Computed values

Formula; Space group; System; Method; Surface energy per unit area [J m-2]; lab value
LaPdSb; P63mc; (0001) surface; r²SCAN+rVV10; 1.38; -
Cs2PdBr4; I4/mmm; (112) surface; r²SCAN+rVV10; 0.17; -
KPa4Sb5; R-3m; (0001) surface; DFT-PBE; 0.38; -
lithium strontium oxide Li2SrO2; P-3m1; (01-11) slab; DFT-r2SCAN; 0.52; -
CaHfIr2; Cmcm; (010) surface; r²SCAN+rVV10; 0.88; -
K-Ni-Sn compound KNiSn3; I4mm; (001) slab, nonmagnetic calculation; r²SCAN+rVV10; 0.71; -
Zr-Pd compound ZrPd2; I4/mmm; (103) slab; DFT-r2SCAN; 1.83; -
Cu; Fm-3m; (311) slab; DFT-r2SCAN; 1.84; Cu (Fm-3m): mean surface energy 1.67 J/m² (solid-vapour, used for boundary data at 1065 C)